compound & method & energy of the hcp hollow relative to the fcc hollow [eV] \\
\hline
a single Ni adatom on Au(111) under 3% of biaxial compression & r²SCAN+rVV10 & 0.032 \\